Computed values

With HSE06+D3, we obtain for PdN₂F₁₄ (space group I4/m) (+1.5% equibiaxial strain in (001)) a strain normal to the (001) plane of -2.077 %.

With r2SCAN, we obtain for MnCr₅ (space group Cmmm) (lattice parameters set to MoCr₅ values) a mean distance to the nearest neighbour of 2.494 Å and a mean distance from the Mn site to its 8 nearest neighbours of 2.503 Å.

Calculations on TaCr₂Ga (space group P4/mmm) with v2-sregTM yield a density of states within about 0.2 eV of the Fermi level of 0.906 states/eV per atom, a mean Fermi velocity of 2.659 10⁵ m/s, a spin polarisation near the Fermi level of 1.21 % and a largest spin moment on one atom of 1.837 μB.

Calculations on TlPbBr₃ (space group R3̄c) with PET-OMAD-S (machine-learned potential) yield an energy relative to the Pnma structure of 48.33 meV/atom.

With r2SCAN, we obtain for Zr₂Co₂Ni (space group Immm) a volume of 14.9 Å³/atom.

Calculations on Rb₂MgCdF₆ (space group Fm3̄m) with HSE06 yield a calculated smallest direct gap of 7.255 eV.

With MACE-MPA-0 (machine-learned potential), we obtain for KHf2PbO6 (space group C2/c) (remark: without LO-TO splitting) a highest zone-center phonon of 712 cm-1.

With PBEsol, we obtain for Y₃RuPb₃Ge₂ (space group P6̄2m) (remark: without LO-TO splitting) a highest zone-center phonon of 199 cm-1.

With PET-OMat-S (machine-learned potential), we obtain for PbSn₂ZnTe₄ (space group Pmm2) (external pressure of 0.5 GPa) a volume of 31.9 Å³/atom.

With LDA, we obtain for CdCN₂ (cadmium cyanamide) (space group R3̄m) (+1.2% [112̄0]/[0001] shear strain) a calculated smallest direct gap of 2.572 eV.

With r2SCAN, we obtain for Li4In2Al2Se3S5 (space group P1) (+1% biaxial strain in the (100) plane, other dimensions held) a calculated band gap of 3.07 eV.

With r2SCAN, we obtain for AgIn₃Sb₂Te₂ (space group P4̄m2) (remark: doubtful: so small a gap may close between the k-points) a calculated band gap of 0.05 eV.

Calculations on CdHg3Zn3Te7 (space group R3m) with r2SCAN yield a volume of 32.4 Å³/atom.

Calculations on AgAuGa₂S₈ (space group P1̄) with PBEsol yield a density of states within about 0.4 eV of the Fermi level of 0.355 states/eV per atom.

Calculations on Co₇Pd₂ (space group P6̄2m) with r2SCAN yield a density of states within about 0.2 eV of the Fermi level of 0.832 states/eV per atom, a spin polarisation near the Fermi level of -69.86 %, a shear modulus (Hill average) of 22.86 GPa, a Young's modulus (Hill average) of 66.10 GPa, an elastic constant C11 of 271.8 GPa and an elastic constant C12 of 208.5 GPa.

Calculations on RuInO4 (space group P21/c) with PBEsol (remark: doubtful) yield a formation energy of -1.24 eV/atom.

With rev-vdW-DF2, we obtain for ZrTi2Se6 (space group C2/m) (-2% biaxial strain in the (001) plane) a density of states within about 0.2 eV of the Fermi level of 0.242 states/eV per atom, an energy relative to the unstrained cell of 3.640 meV/atom and a mean in-plane stress, positive in tension of -1.135 GPa.

With r2SCAN, we obtain for Au₂SnSb (space group R3̄m) a lattice constant a of 4.073 Å, a lattice constant c of 19.30 Å, a density of 11.40 g/cm³ and a mean distance to the nearest neighbour of 2.847 Å.

Calculations on Ba₂Cu₂AsSbF₂ (space group P4mm) (+2.4% biaxial strain in (001), no Poisson relaxation) with r2SCAN yield a mean distance to the nearest neighbour of 2.599 Å, a shortest distance from F to its first shell of neighbours of 2.667 Å and a longest distance from F to its first shell of neighbours of 2.695 Å.

With LDA, we obtain for Sn2GeSSe5 (space group P3m1) an elastic constant C44 of 10.39 GPa and a Poisson's ratio (Hill average) of 0.291.

Calculations on Tl₂GeBr₃Cl₂I (space group Cm) with HSE06 yield a calculated band gap of 1.46 eV.

Calculations on Sn₂SeTe (space group Cm) with HSE06 yield a calculated smallest direct gap of 1.111 eV, a hole mass (harmonic mean over directions) of 0.164 m_e and a median energy of the optical transitions of 2.808 eV.

Calculations on V₆CrMn (space group Cmmm) with r2SCAN yield a density of 6.816 g/cm³, a mean distance to the nearest neighbour of 2.514 Å, a lattice constant a of 5.810 Å, a lattice constant b of 11.88 Å, a lattice constant c of 2.912 Å and a mean distance from the Cr site to its 8 nearest neighbours of 2.501 Å.

Calculations on SnZnGe2O6 (space group R3) (R3 order with 29% unlike pairs) with SevenNet-l3i5 (machine-learned potential) yield a volume of 11.8 Å³/atom.

Calculations on NbNiSi₃ (space group Cmmm) (ε = +1.6% along [001], all other strain components zero) with HISS yield a density of states within about 0.2 eV of the Fermi level of 0.382 states/eV per atom, an energy relative to the unstrained cell of 3.160 meV/atom and a uniaxial stress, positive in tension of 4.551 GPa.

Calculations on NbMnNi2 (space group I4/mmm) with r2SCAN yield a longitudinal speed of sound in a polycrystal of 5.653 km/s, a transverse speed of sound in a polycrystal of 2.961 km/s and an elastic Debye temperature of 422.2 K.

With PBEsol, we obtain for VCuZn2 (space group P4/mmm) (remark: not the ground state) a density of 7.820 g/cm³, a mean distance to the nearest neighbour of 2.635 Å, a lattice constant a of 3.750 Å, a lattice constant c of 3.704 Å and a mean distance from the Zn site to its 12 nearest neighbours of 2.641 Å.

Calculations on BaHfSe₃ (space group I4/mcm) with r2SCAN+rVV10 (remark: doubtful: it includes the strain energy of another functional's geometry) yield a formation energy of -1.91 eV/atom.

Calculations on TiNi5As (space group P4/mmm) with MS2 (remark: doubtful: it includes the strain energy of another functional's geometry) yield a formation energy of -0.33 eV/atom.

Experimentally, Cu3AsSe4 (I-42m) has a band gap of 0.88 eV (298 K). With HSE06, we obtain for Cu₃AsSe₄ (space group Fmm2) a calculated band gap of 0.00 eV.

Calculations on Hg₂Zn₃Se₅ (space group R3m) with Stillinger-Weber (force field) (remark: without LO-TO splitting) yield a highest zone-center phonon of 326 cm-1.

Calculations on Ti₂Cr (space group I4/mmm) with SCAN yield a volume of 15.0 Å³/atom.